DFT results

PtMg2O4 [Cmmm] by DFT-PBEsol -> direction-averaged hole mass mh (harmonic mean) 1.601 m₀, GH 67.81 GPa, Hill-averaged Young's modulus 170.0 GPa, ν_VRH 0.254, longitudinal wave speed cL in a polycrystal 5.585 km s⁻¹
Al2MgGeN4 [I-42m] by DFT (r2SCAN) (remark: doubtful) -> direction-averaged hole mass mh (harmonic mean) 0.744 m₀
VLiI3 [P63/mmc] by DFT (r2SCAN) (remark: not the ground state; doubtful) -> direction-averaged hole mass mh (harmonic mean) 4.025 m₀
In4BAsP2Sb2 [Cm] by hybrid DFT (HSE06) -> direction-averaged hole mass mh (harmonic mean) 0.106 m₀, enthalpy of mixing ΔH_mix from the Cm end members In4BAs3Sb2 and In4BP3Sb2 -2.219 meV/atom